Calculated properties

[PBEsol+D3(BJ)] (11-20)-oriented SrSn2Ge2 surface (No. 164), 9.6-Å-thick slab: WF = 3.81 eV
[Hartree-Fock] Cd3S2Te (No. 8), Mn_Cd (next to 3 S and 1 Te), substituted fraction x = 1/15: net magnetic moment of the simulation cell (spin only) = 5 Bohr magnetons, maximum spin magnetic moment on a single atom = 4.717 Bohr magnetons
[r2SCAN+D3(BJ)-ATM+SOC] LuAgTe2 (No. 113) (remark: doubtful: it includes the strain energy of another functional's geometry): heat of formation = -0.99 eV/atom
[DFT (LDA)] Heusler TaCo2Al (remark: doubtful): spin polarization near the Fermi level = -4.76 %